Relaxed structures from a DFT study of an ordered monolayer of the amine C10H6F17N (R-NH2 → RNH2*, R = 1H,1H,2H,2H-perfluorodecyl) on bare NiAl(110)

They can include metastable forms, forms that only their symmetry keeps from distorting, and reference structures, such as a clean host or a free molecule. Many lattices were held, and may come from another functional. Learned potentials proposed many of the starting structures, and made any amorphous part.

A slab (20 Al, 20 C, 34 F, 12 H, 2 N and 20 Ni atoms), relaxed in rev-vdW-DF2 with the first 20 atoms held:
108
Lattice="-8.5724 8.0821 0 -2.8575 -4.0411 0 0 0 42" pbc="T T F"
Ni -2.857 -2.02 1
Al -4.286 0 1
Al -1.429 0 1
Ni -8.572 2.021 1
Ni -5.715 2.021 1
Ni -2.858 2.021 1
Al -10.001 4.041 1
Al -7.144 4.041 1
Al -4.286 4.041 1
Ni -8.572 6.062 1
Al -4.286 -2.021 3.021
Al -1.429 -2.021 3.021
Ni -5.715 0 3.021
Ni -2.857 0 3.021
Ni 0 0 3.021
Al -7.144 2.021 3.021
Al -4.286 2.021 3.021
Ni -8.572 4.041 3.021
Ni -5.715 4.041 3.021
Al -7.144 6.062 3.021
Ni -2.863 -2.022 5.009
Al -1.433 -0.001 5.04
Ni -8.578 2.022 5.049
Al -4.292 -0.01 5.071
Ni -5.704 2.012 5.056
Ni -2.889 2.015 5.072
Al -9.994 4.05 5.055
Al -7.131 4.036 5.063
Al -4.295 4.043 5.056
Ni -8.535 6.064 5.069
Ni -5.749 -0.019 6.982
Ni -2.831 0.001 6.988
Ni -0.018 0.007 6.965
Ni -5.704 4.034 7.001
Ni -8.562 4.052 6.97
Al -1.444 -2.025 7.124
Al -4.27 -2.002 7.157
Al -7.148 2.025 7.19
Al -4.298 1.978 7.387
Al -7.119 6.085 7.372
H -10.861 4.066 9.417
H -8.307 5.473 9.464
N -7.468 6.075 9.487
N -4.077 1.921 9.553
H -3.077 1.723 9.694
H -5.839 0.802 9.769
H -4.241 2.909 9.771
H -6.735 5.532 9.955
C -10.587 3.317 10.186
C -4.929 1.016 10.362
H -4.392 0.062 10.471
F -6.103 3.472 10.59
H -1.24 -1.05 10.696
H -9.647 3.641 10.657
C -8.857 7.234 11.215
F -3.772 -2.576 11.263
F -7.61 2.008 11.291
C -6.406 2.599 11.633
C -5.31 1.563 11.751
H -8.668 6.407 11.914
C -0.454 0.409 12.039
H -4.439 2.009 12.255
F -7.364 4.633 12.338
H -5.683 0.752 12.399
F -10.672 4.852 12.576
F -2.664 -0.143 12.679
C -6.67 3.561 12.839
C -1.451 0.209 13.226
F -5.45 3.995 13.294
F -5.099 -1.593 13.457
F -8.736 2.726 13.621
F -0.98 -0.836 13.972
C -7.48 3.022 14.056
C -1.692 1.422 14.19
F -6.871 1.883 14.508
F -3.349 -2.217 14.689
F -7.767 5.296 14.754
F -3.874 0.77 14.89
C -7.574 4.043 15.257
C -2.651 1.117 15.401
F -9.922 3.911 15.612
F -6.292 -0.692 15.709
F -6.383 4.003 15.918
F -2.135 0.07 16.101
C -8.738 3.774 16.274
C -2.867 2.315 16.399
F -8.611 2.495 16.733
F -4.507 -1.338 16.877
F -8.832 6.035 17.022
F -5.02 1.624 17.158
C -8.76 4.757 17.502
C -3.786 1.976 17.63
F -2.56 -3.368 17.81
F -4.516 4.221 18.018
F -7.603 4.603 18.207
F -3.241 0.922 18.304
C -9.959 4.555 18.488
C -3.973 3.145 18.656
F -9.899 3.291 19
F -5.61 -0.552 19.162
F -1.556 -1.259 19.277
F -6.136 2.469 19.487
C -10.005 5.546 19.701
C -4.893 2.819 19.882
F -2.513 -2.847 20.451
F -8.899 5.437 20.465
F -4.369 1.824 20.627
F -4.981 3.934 20.643

A slab (20 Al, 20 C, 34 F, 12 H, 2 N and 20 Ni atoms), relaxed in rev-vdW-DF2 with the first 20 atoms held:
108
Lattice="-8.5724 8.0821 0 -2.8575 -4.0411 0 0 0 42" pbc="T T F"
Ni -2.857 -2.02 1
Al -4.286 0 1
Al -1.429 0 1
Ni -8.572 2.021 1
Ni -5.715 2.021 1
Ni -2.858 2.021 1
Al -10.001 4.041 1
Al -7.144 4.041 1
Al -4.286 4.041 1
Ni -8.572 6.062 1
Al -4.286 -2.021 3.021
Al -1.429 -2.021 3.021
Ni -5.715 0 3.021
Ni -2.857 0 3.021
Ni 0 0 3.021
Al -7.144 2.021 3.021
Al -4.286 2.021 3.021
Ni -8.572 4.041 3.021
Ni -5.715 4.041 3.021
Al -7.144 6.062 3.021
Ni -2.852 -2.018 5.016
Al -1.426 0.002 5.048
Ni -5.699 2.021 5.039
Al -7.147 0.007 5.057
Al -4.288 -0.008 5.057
Ni -8.589 2.024 5.052
Ni -2.887 2.02 5.072
Al -10 4.05 5.065
Al -7.141 4.036 5.055
Ni -8.548 6.065 5.073
Ni -5.715 -0.006 6.973
Ni -2.847 0.004 6.977
Ni -0.017 -0.003 6.988
Ni -8.561 4.046 6.98
Ni -5.715 4.045 6.984
Al -4.268 -2.014 7.146
Al -7.131 2.02 7.15
Al -1.446 -2.035 7.173
Al -4.31 2.005 7.377
Al -7.14 6.07 7.36
H -3.19 0.224 9.5
N -4.038 2.145 9.491
H -3.286 2.854 9.473
N -7.284 6.179 9.506
H -7.689 7.109 9.689
H -8.174 2.712 9.844
H -5.6 5.012 9.821
H -7.99 5.471 9.751
H -4.855 2.597 9.923
C -3.633 0.926 10.232
C -8.863 1.925 10.2
H -4.546 0.46 10.635
H -4.54 -2.442 10.91
C -2.627 1.229 11.345
F -1.793 -1.017 11.361
C -8.936 1.913 11.73
F -7.051 0.442 11.785
F -6.67 2.626 11.907
H -3.013 1.996 12.036
H -9.281 2.881 12.133
H -6.768 5.175 12.091
C -2.325 -0.015 12.157
C -7.559 1.63 12.296
F -3.498 -0.515 12.695
F -2.983 -3.428 12.757
C -1.325 0.249 13.326
F -9.049 6.123 13.602
C -7.525 1.523 13.85
F -5.15 1.733 13.918
F -1.814 1.303 14.044
F -6.025 -0.292 14.176
F -5.655 4.69 14.218
C -1.05 -0.936 14.315
F -7.827 2.76 14.354
C -6.178 1.029 14.481
F -2.238 -1.359 14.828
F -10.31 3.809 14.994
C -8.669 7.506 15.516
F -7.894 5.286 15.896
C -6.107 1.202 16.043
F -3.763 0.808 16.054
F -0.619 0.491 16.18
F -5.997 2.532 16.315
F -5.096 -0.897 16.564
F -7.268 0.733 16.586
C -8.449 6.345 16.555
C -4.903 0.446 16.713
F -9.664 5.978 17.057
F -9.148 3.023 17.275
C -7.519 6.72 17.767
C -4.718 0.745 18.245
F -6.772 4.489 18.195
F -2.379 0.28 18.282
F -4.477 2.078 18.411
F -10.915 3.746 18.424
F -3.756 -1.384 18.793
C -7.317 5.574 18.815
C -3.542 -0.042 18.918
F -5.877 0.421 18.889
F -8.53 5.233 19.342
F -8.007 2.232 19.605
C -6.386 5.928 20.024
C -3.332 0.255 20.44
F -3.044 1.558 20.646
F -9.76 2.894 20.758
F -6.284 4.829 20.807
F -2.289 -0.493 20.87
F -4.426 -0.071 21.158

A slab (20 Al, 20 C, 34 F, 12 H, 2 N and 20 Ni atoms), relaxed in rev-vdW-DF2 with the first 20 atoms held:
108
Lattice="-8.5724 8.0821 0 -2.8575 -4.0411 0 0 0 42" pbc="T T F"
Ni -2.857 -2.02 1
Al -4.286 0 1
Al -1.429 0 1
Ni -8.572 2.021 1
Ni -5.715 2.021 1
Ni -2.858 2.021 1
Al -10.001 4.041 1
Al -7.144 4.041 1
Al -4.286 4.041 1
Ni -8.572 6.062 1
Al -4.286 -2.021 3.021
Al -1.429 -2.021 3.021
Ni -5.715 0 3.021
Ni -2.857 0 3.021
Ni 0 0 3.021
Al -7.144 2.021 3.021
Al -4.286 2.021 3.021
Ni -8.572 4.041 3.021
Ni -5.715 4.041 3.021
Al -7.144 6.062 3.021
Ni -2.852 -2.023 5.011
Al -1.426 -0.002 5.045
Al -7.144 0.004 5.059
Al -4.292 -0.011 5.063
Ni -8.586 2.018 5.057
Ni -5.692 2.013 5.054
Ni -2.884 2.013 5.063
Al -10.003 4.043 5.066
Al -7.136 4.031 5.065
Ni -8.548 6.056 5.077
Ni -5.727 -0.008 6.991
Ni -2.84 0.005 6.971
Ni -0.027 -0.006 6.991
Ni -8.57 4.037 6.981
Ni -5.696 4.034 7
Al -4.27 -2.002 7.141
Al -1.454 -2.04 7.176
Al -7.13 2.024 7.157
Al -4.272 2.016 7.413
Al -7.143 6.058 7.352
N -7.342 6.163 9.487
H -2.736 0.369 9.603
N -4.292 1.759 9.561
H -5.047 1.062 9.655
H -8.055 5.453 9.706
H -7.753 7.092 9.662
H -8.231 2.666 9.869
H -5.692 4.971 9.887
H -2.261 2.033 9.971
H -4.614 2.633 9.999
C -3.035 1.272 10.167
C -8.947 1.903 10.224
F -1.369 -0.637 11.652
C -3.139 0.979 11.666
C -9.078 1.945 11.749
F -3.685 -2.547 11.942
H -3.867 0.174 11.865
F -7.17 0.51 11.944
F -6.838 2.704 11.995
H -9.448 2.924 12.097
H -6.918 5.215 12.114
C -1.797 0.546 12.229
H -3.466 1.873 12.223
C -7.723 1.708 12.385
C -1.84 0.362 13.78
C -7.766 1.676 13.943
F -2.878 -0.487 14.068
F -5.408 1.98 14.118
F -10.909 4.601 14.08
F -8.921 6.603 14.064
F -2.13 1.593 14.306
F -5.886 4.832 14.308
F -6.216 -0.062 14.421
F -8.135 2.928 14.361
C -0.549 -0.191 14.48
C -6.436 1.263 14.664
C -0.626 -0.182 16.056
C -6.443 1.503 16.22
F -4.083 1.199 16.319
F -1.691 -0.956 16.416
F -6.423 2.848 16.436
F -9.733 4.157 16.443
F -7.632 6.108 16.378
F -3.695 -2.944 16.478
F -7.596 0.984 16.73
C -7.911 7.38 16.793
F -5.373 -0.515 16.896
C -5.229 0.839 16.97
C -8.022 7.366 18.364
C -5.091 1.239 18.484
F -8.487 3.114 18.513
F -2.728 0.947 18.612
F -4.918 2.59 18.572
F -9.134 6.667 18.731
F -11.004 4.611 18.805
F -6.862 5.355 18.923
F -3.996 -0.799 19.133
F -6.247 0.9 19.127
C -9.646 2.666 19.08
C -3.886 0.558 19.221
C -9.554 2.969 20.614
C -3.75 0.914 20.739
F -9.187 4.25 20.827
F -3.61 2.246 20.914
F -2.644 0.296 21.213
F -8.619 2.156 21.155
F -7.881 6.784 21.223
F -4.821 0.489 21.438

A slab (12 Al, 10 C, 17 F, 6 H, 1 N and 12 Ni atoms), relaxed in rev-vdW-DF2 with the first 12 atoms held:
58
Lattice="-5.7149 4.0411 0 -2.8575 -4.0411 0 0 0 42" pbc="T T F"
Ni -2.857 -2.02 1
Al -7.144 0 1
Al -4.286 0 1
Al -1.429 0 1
Ni -5.715 2.021 1
Ni -2.857 2.021 1
Al -4.286 -2.021 3.021
Al -1.429 -2.021 3.021
Ni -5.715 0 3.021
Ni -2.857 0 3.021
Ni 0 0 3.021
Al -4.286 2.021 3.021
Al -4.282 0.001 5.046
Ni -2.855 2.02 5.023
Ni -2.838 -2.022 5.058
Al -7.143 -0.006 5.057
Al -1.432 0.003 5.055
Ni -5.738 2.016 5.07
Ni -5.693 0.007 6.974
Ni -2.868 -0.004 6.991
Ni -0.006 0 6.967
Al -4.298 -2.029 7.156
Al -4.266 2.039 7.165
Al -1.443 -2.006 7.371
H -6.362 0.917 9.438
N -6.926 1.782 9.467
H -3.152 -2.985 9.752
H -6.303 2.517 9.83
H -3.188 -0.463 9.989
C -2.385 -2.46 10.352
C -2.919 -1.114 10.843
F -5.223 -1.718 10.923
H -7.828 0.948 11.209
H -2.154 -0.597 11.447
F -4.936 0.906 11.603
C -4.148 -1.326 11.702
C -4.574 -0.061 12.513
F -3.926 -2.346 12.614
F -6.846 -0.69 12.846
F -3.479 0.378 13.201
F -6.603 1.976 13.423
C -5.747 -0.249 13.537
C -6.158 1.048 14.328
F -5.376 -1.194 14.444
F -2.682 -3.678 14.763
F -5.054 1.533 14.961
F -2.366 -0.967 15.333
C -7.285 0.825 15.406
C -1.966 -1.928 16.215
F -6.856 -0.113 16.298
F -4.234 -2.576 16.611
F -6.579 2.551 16.893
F -3.95 0.127 17.23
C -3.115 -2.136 17.259
C -3.53 -0.854 18.059
F -2.726 -3.069 18.173
F -2.505 -0.394 18.805
F -4.551 -1.189 18.881

A slab (12 Al, 10 C, 17 F, 6 H, 1 N and 12 Ni atoms), relaxed in rev-vdW-DF2 with the first 12 atoms held:
58
Lattice="-5.7149 4.0411 0 -2.8575 -4.0411 0 0 0 42" pbc="T T F"
Ni -2.857 -2.02 1
Al -7.144 0 1
Al -4.286 0 1
Al -1.429 0 1
Ni -5.715 2.021 1
Ni -2.857 2.021 1
Al -4.286 -2.021 3.021
Al -1.429 -2.021 3.021
Ni -5.715 0 3.021
Ni -2.857 0 3.021
Ni 0 0 3.021
Al -4.286 2.021 3.021
Ni -2.861 -2.019 5.017
Al -1.427 0.003 5.049
Al -7.145 0.007 5.054
Al -4.288 -0.003 5.058
Ni -5.69 2.024 5.057
Ni -2.88 2.02 5.073
Ni -5.723 0.002 6.974
Ni -2.847 0.011 6.977
Ni -0.005 -0.007 6.994
Al -1.442 -2.025 7.13
Al -4.268 -2.004 7.17
Al -4.294 2.036 7.411
H -3.369 1.019 9.515
N -4.09 1.758 9.536
H -5.772 0.545 9.604
H -6.286 3.138 9.757
H -3.668 2.57 10.004
C -5.279 1.27 10.28
H -1.574 -2.069 10.646
C -6.274 2.393 10.577
H -4.986 0.747 11.206
F -4.004 -2.855 11.351
F -7.58 -0.348 11.849
C -5.98 3.087 11.885
F -2.561 -0.37 12.053
C -1.308 0.155 12.248
F -5.943 2.176 12.913
F -5 -1.168 13.211
C -1.225 0.72 13.709
F -2.832 -2.797 13.878
F -3.532 1.272 13.87
C -5.153 -2.226 14.064
F -1.398 -0.315 14.579
F -5.981 0.46 15.1
C -5.071 -1.7 15.547
F -3.833 -1.157 15.735
F -4.533 2.898 15.711
C -6.147 -0.618 15.919
F -2.369 1.283 16.391
F -7.021 2.065 17.001
C -6.079 -0.118 17.405
F -4.847 0.419 17.64
F -2.68 -3.557 17.665
C -7.14 0.971 17.782
F -6.272 -1.171 18.249
F -6.935 1.332 19.067

A slab (12 Al, 10 C, 17 F, 6 H, 1 N and 12 Ni atoms), relaxed in rev-vdW-DF2 with the first 12 atoms held:
58
Lattice="-5.7149 4.0411 0 -2.8575 -4.0411 0 0 0 42" pbc="T T F"
Ni -2.857 -2.02 1
Al -7.144 0 1
Al -4.286 0 1
Al -1.429 0 1
Ni -5.715 2.021 1
Ni -2.857 2.021 1
Al -4.286 -2.021 3.021
Al -1.429 -2.021 3.021
Ni -5.715 0 3.021
Ni -2.857 0 3.021
Ni 0 0 3.021
Al -4.286 2.021 3.021
Al -7.14 -0.004 5.047
Al -4.292 -0.001 5.044
Ni -2.859 2.021 5.025
Ni -2.835 -2.014 5.063
Al -1.428 0.008 5.06
Ni -5.737 2.023 5.066
Ni -8.55 0.006 6.963
Ni -5.714 0 6.985
Ni -2.887 -0.006 6.969
Al -4.3 -2.042 7.166
Al -4.277 2.021 7.159
Al -7.138 2.014 7.372
N -1.454 -1.655 9.451
H -2.131 -0.874 9.471
H -6.257 2.804 9.682
H -6.366 -0.355 9.758
H -2.747 -3.166 10.086
C -7.541 1.36 10.454
C -6.414 0.335 10.622
H -5.438 0.84 10.687
F -2.81 1.51 11.327
H -2.051 -2.201 11.418
C -6.624 -0.429 11.905
F -4.998 2.956 11.875
F -4.308 -0.922 12.024
C -5.534 -1.501 12.226
F -6.668 0.443 12.968
F -1.818 -0.188 13.18
C -5.588 -2.075 13.69
F -3.286 -2.614 13.806
F -3.977 1.44 13.881
C -1.656 0.874 14.025
F -5.394 -1.047 14.564
F -6.553 2.22 15.06
C -1.71 0.353 15.512
F -7.969 -0.227 15.62
F -2.949 -0.176 15.73
C -0.639 -0.738 15.866
F -4.379 -2.63 16.35
F -5.518 0.605 16.953
C -6.388 2.817 17.357
F -4.081 2.161 17.542
F -1.91 -1.729 17.635
C -5.343 1.707 17.712
F -0.429 -0.168 18.184
F -5.51 1.37 19.01

A slab (28 Al, 20 C, 34 F, 12 H, 2 N and 28 Ni atoms), relaxed in rev-vdW-DF2 with the first 28 atoms held:
124
Lattice="8.5724 8.0821 0 -5.7149 4.0411 0 0 0 42" pbc="T T F"
Ni -2.857 2.021 1
Ni 0 2.021 1
Al -4.286 4.041 1
Al -1.429 4.041 1
Al 1.429 4.041 1
Al 4.286 4.041 1
Ni -2.857 6.062 1
Ni 0 6.062 1
Ni 2.857 6.062 1
Ni 5.715 6.062 1
Al 1.429 8.082 1
Al 4.286 8.082 1
Al 7.144 8.082 1
Ni 2.857 10.103 1
Ni 0 0 3.021
Al -1.429 2.021 3.021
Al 1.429 2.021 3.021
Ni -2.857 4.041 3.021
Ni 0 4.041 3.021
Ni 2.858 4.041 3.021
Al -1.429 6.062 3.021
Al 1.429 6.062 3.021
Al 4.286 6.062 3.021
Ni 0 8.082 3.021
Ni 2.857 8.082 3.021
Ni 5.715 8.082 3.021
Al 1.429 10.103 3.021
Al 4.286 10.103 3.021
Ni -2.85 2.022 5.016
Ni -0.003 6.059 5.029
Al 1.422 8.077 5.045
Al 7.149 8.084 5.039
Ni 2.848 10.102 5.015
Ni 0.027 2.023 5.077
Al -4.285 4.035 5.065
Al -1.43 4.042 5.053
Al 1.431 4.046 5.068
Ni -2.88 6.062 5.067
Ni 2.88 6.063 5.068
Ni 5.696 6.062 5.075
Al -1.43 8.075 5.064
Al 4.286 8.086 5.068
Ni -2.863 4.037 6.989
Ni -0.01 4.03 6.986
Ni 2.863 4.034 6.992
Ni 0.006 8.081 6.991
Ni 2.83 8.078 6.968
Ni 5.746 8.085 6.964
Ni 8.568 8.081 6.976
Al -1.451 2.021 7.158
Al 1.414 6.043 7.183
Al -1.42 6.058 7.184
Al 1.454 10.1 7.165
Al 4.282 10.087 7.169
Al 1.437 2.001 7.421
Al 4.297 6.053 7.365
N 4.302 6.473 9.434
N 1.246 2.147 9.53
H 3.58 7.211 9.465
H 0.603 2.954 9.575
H 5.19 6.953 9.646
H -0.082 0.527 9.7
H -3.459 3.649 9.747
H -0.056 8.216 9.722
H 2.137 2.472 9.927
H 3.19 4.795 9.973
C 0.691 1.013 10.324
C 3.997 5.406 10.416
C -3.918 4.054 10.671
F -1.581 6.482 10.726
C -0.482 8.586 10.677
F 3.187 10.251 10.766
F 5.502 9.092 11.068
H 0.218 1.391 11.244
F 0.973 5.915 11.195
H 0.297 9.165 11.201
H -3.126 4.546 11.257
H 3.63 5.84 11.359
C -0.872 7.39 11.51
C 4.101 10.995 11.493
C 5.175 9.993 12.054
C 0.303 6.609 12.173
F -2.262 2.601 12.376
F -1.725 7.756 12.538
F 3.411 11.491 12.588
F 1.039 3.63 12.708
F 1.168 7.511 12.725
F -1.277 4.974 12.874
F 5.448 6.984 12.87
F 3.452 8.72 13.072
C -0.151 5.619 13.302
C 4.702 9.209 13.325
C 0.907 4.545 13.72
F 6.915 8.419 13.724
C 5.617 8.016 13.76
F 2.101 5.175 13.914
F 0.891 1.511 14.417
F -0.45 6.346 14.415
F 4.652 10.076 14.38
F 4.993 5.156 14.85
F 1.363 9.958 14.948
F -0.813 3.458 14.961
C 0.51 3.782 15.038
F 2.639 2.707 15.071
C 5.299 7.491 15.211
C 1.315 2.467 15.296
F 3.947 7.497 15.4
C 5.825 6.038 15.479
F 0.71 4.616 16.1
F 5.877 8.339 16.111
F -5.144 3.676 16.33
F -3.003 4.191 16.39
F 1.302 7.638 16.541
C 1.147 1.924 16.762
C -4.217 4.452 16.929
C 5.889 5.664 17
F -0.85 7.527 17.001
F -0.147 2.089 17.168
C 0.302 8.171 17.283
F 1.964 2.636 17.587
F 4.752 6.103 17.617
F 1.252 10.319 17.56
F -4.187 4.149 18.244
F 0.586 7.992 18.59

A slab (28 Al, 20 C, 34 F, 12 H, 2 N and 28 Ni atoms), relaxed in rev-vdW-DF2 with the first 28 atoms held:
124
Lattice="-8.5724 4.0411 0 -2.8575 -8.0821 0 0 0 42" pbc="T T F"
Ni -5.715 -6.061 1
Ni -2.857 -6.061 1
Al -10.001 -4.041 1
Al -7.144 -4.041 1
Al -4.286 -4.041 1
Al -1.429 -4.041 1
Ni -8.572 -2.02 1
Ni -5.715 -2.02 1
Ni -2.857 -2.02 1
Al -7.144 0 1
Al -4.286 0 1
Al -1.429 0 1
Ni -8.572 2.021 1
Ni -5.715 2.021 1
Al -4.286 -6.061 3.021
Ni -8.572 -4.041 3.021
Ni -5.715 -4.041 3.021
Ni -2.857 -4.041 3.021
Al -10.001 -2.021 3.021
Al -7.144 -2.021 3.021
Al -4.286 -2.02 3.021
Al -1.429 -2.02 3.021
Ni -8.572 0 3.021
Ni -5.715 0 3.021
Ni -2.857 0 3.021
Ni 0 0 3.021
Al -7.144 2.021 3.021
Al -4.286 2.021 3.021
Ni -5.713 -6.06 5.033
Ni -2.858 -6.061 5.032
Al -4.289 -4.037 5.049
Al -4.282 -0.002 5.047
Ni -5.714 2.023 5.025
Al -10.002 -4.04 5.053
Al -7.143 -4.042 5.067
Al -1.433 -4.045 5.056
Ni -8.556 -2.022 5.059
Ni -5.735 -2.018 5.064
Ni -2.84 -2.02 5.056
Al -7.14 0.004 5.055
Al -1.427 0.005 5.071
Ni -8.592 2.022 5.063
Ni -11.415 -4.039 6.99
Ni -8.578 -4.041 6.989
Ni -5.711 -4.046 6.988
Ni -2.869 -4.043 6.977
Ni -8.574 0.002 6.958
Ni -5.699 0.002 6.973
Ni -2.862 0.009 6.987
Al -4.284 -2.02 7.139
Al -7.142 -6.058 7.191
Al -4.285 -6.068 7.212
Al -10.011 -2.009 7.184
Al -7.127 2.009 7.17
Al -7.158 -2.029 7.381
Al -1.436 -2.003 7.368
N -1.264 -2.213 9.467
N -7.059 -1.78 9.482
H -6.35 -1.031 9.533
H -9.577 0.832 9.507
H -8.373 -4.122 9.695
H -9.006 2.373 9.74
H -5.929 -3.519 9.785
H -3.324 -2.275 9.839
H -7.943 -1.351 9.79
C -6.676 -2.927 10.345
C -2.413 -1.915 10.348
H -2.503 -0.819 10.421
C -7.905 -3.786 10.643
F -6.737 -5.866 10.7
F -6.792 2.051 11.047
F -3.704 -4.355 11.073
H -8.656 -3.212 11.214
F -10.082 -0.664 11.163
H -6.219 -2.572 11.282
C -7.509 -5 11.449
F -5.133 0.046 11.659
C -2.563 -4.025 11.772
C -2.323 -2.524 11.751
C -5.861 2.286 12.036
H -1.344 -2.327 12.219
H -3.09 -2.056 12.387
F -2.521 -6.87 12.494
F -6.739 -4.62 12.539
F -7.487 -0.41 12.581
C -5.497 0.9 12.671
F -4.537 -6.103 12.993
F -9.299 -4.993 12.977
C -2.716 -4.593 13.215
C -3.222 -6.065 13.348
C -6.648 0.184 13.488
F -4.424 1.07 13.493
F -5.19 -1.666 13.793
F -10.073 -0.45 13.845
F -3.613 -3.799 13.874
F -7.739 -2.581 14.133
F -1.374 -0.504 14.07
F -7.368 1.085 14.208
C -6.088 -0.898 14.484
C -3.076 -6.642 14.814
F -10.402 -3.14 14.943
C -7.163 -1.842 15.126
C -1.279 0.339 15.148
F -2.481 0.948 15.354
F -5.445 -0.25 15.496
F -3.214 -5.633 15.721
F -5.54 -3.514 15.691
F -8.116 -1.065 15.718
F -8.003 -4.735 15.762
F -2.888 -1.831 15.893
F -8.534 2.629 16.096
C -6.597 -2.826 16.211
C -0.947 -0.523 16.415
C -7.613 -3.892 16.745
C -2.19 -1.316 16.953
F -1.27 -3.52 17.217
F -8.703 -3.296 17.276
F -6.172 -2.104 17.287
F -3.352 -7.785 17.405
F -2.995 -0.459 17.639
F -6.997 -4.614 17.708
C -1.846 -2.509 17.902
F -2.99 -2.965 18.456
F -1.01 -2.104 18.883

A slab (28 Al, 20 C, 34 F, 12 H, 2 N and 28 Ni atoms), relaxed in rev-vdW-DF2 with the first 28 atoms held:
124
Lattice="8.5724 8.0821 0 -5.7149 4.0411 0 0 0 42" pbc="T T F"
Ni -2.857 2.021 1
Ni 0 2.021 1
Al -4.286 4.041 1
Al -1.429 4.041 1
Al 1.429 4.041 1
Al 4.286 4.041 1
Ni -2.857 6.062 1
Ni 0 6.062 1
Ni 2.857 6.062 1
Ni 5.715 6.062 1
Al 1.429 8.082 1
Al 4.286 8.082 1
Al 7.144 8.082 1
Ni 2.857 10.103 1
Ni 0 0 3.021
Al -1.429 2.021 3.021
Al 1.429 2.021 3.021
Ni -2.857 4.041 3.021
Ni 0 4.041 3.021
Ni 2.858 4.041 3.021
Al -1.429 6.062 3.021
Al 1.429 6.062 3.021
Al 4.286 6.062 3.021
Ni 0 8.082 3.021
Ni 2.857 8.082 3.021
Ni 5.715 8.082 3.021
Al 1.429 10.103 3.021
Al 4.286 10.103 3.021
Ni 0.007 2.018 5.022
Al -4.289 4.039 5.047
Al 1.433 4.041 5.049
Ni 2.859 6.06 5.023
Al 4.285 8.078 5.05
Ni 5.709 10.102 5.018
Al -1.429 4.032 5.066
Al 4.284 4.044 5.063
Ni -2.839 6.058 5.07
Ni -0.028 6.056 5.067
Ni 5.74 6.061 5.069
Al 1.427 8.073 5.061
Al 7.143 8.087 5.068
Ni 2.835 10.1 5.067
Ni -2.866 4.043 6.975
Ni 0.011 4.036 6.97
Ni 2.852 4.027 6.992
Ni -0.001 8.077 6.979
Ni 2.862 8.088 6.987
Ni 5.704 8.081 6.978
Ni 2.861 12.119 6.982
Al 4.306 10.105 7.149
Al -1.431 2.019 7.202
Al 1.408 2.018 7.166
Al 4.27 6.05 7.169
Al 1.446 6.064 7.161
Al -1.434 6.065 7.394
Al 1.428 10.09 7.393
H -0.647 4.968 9.511
N -1.213 5.83 9.488
H 6.551 7.224 9.531
N 1.27 10.33 9.5
H 3.04 8.344 9.573
H -3.132 5.041 9.783
H -0.613 6.597 9.821
H 3.248 10.933 9.788
H 0.57 9.664 9.854
C -2.425 5.691 10.329
C 2.504 10.323 10.329
H -2.893 6.685 10.398
C 3.073 8.919 10.522
F -1.082 3.196 10.844
H 4.131 9.007 10.811
F 2.768 5.851 11.013
F 1.05 7.838 11.213
H 2.326 10.802 11.305
F -3.241 3.049 11.363
C 2.361 8.138 11.596
C -2.039 3.628 11.746
C -2.166 5.137 11.737
C 3.054 6.784 11.974
F 4.413 6.983 11.982
F 7.04 8.94 12.123
H -1.258 5.577 12.185
H -3.012 5.391 12.394
F 2.251 8.879 12.757
F 2.454 3.871 12.93
C -1.662 3.032 13.134
C -1.884 1.488 13.287
F 4.482 4.693 13.317
F -0.341 3.324 13.368
F 1.275 6.207 13.444
C 2.643 6.216 13.374
F 5.358 9.352 13.507
C 3.168 4.769 13.679
F 6.597 6.811 13.932
F 0.219 0.63 14.002
F -2.418 3.653 14.093
F 3.135 7.041 14.343
C -1.05 0.855 14.462
F -1.279 6.51 14.768
F -3.458 6.166 15.036
C 6.926 7.593 15.002
C 3.035 4.368 15.195
F 3.226 10.361 15.198
F -0.998 1.747 15.493
C -2.388 6.89 15.475
F 1.76 4.642 15.601
F 5.795 7.889 15.699
F 1.016 8.77 15.739
F 3.903 5.12 15.927
C 2.185 10.834 15.942
F -1.005 4.47 16.627
C 1.525 9.621 16.68
F 3.488 8.238 16.884
F 2.667 11.7 16.883
F -3.168 4.368 17.02
C -2.141 6.552 16.983
C -2.028 5.027 17.315
F -0.972 7.125 17.385
F 6.23 6.025 17.48
C 2.486 8.791 17.596
F 2.544 3.024 17.719
F 1.769 7.799 18.171
F -1.784 4.898 18.637
F 3.013 9.567 18.567
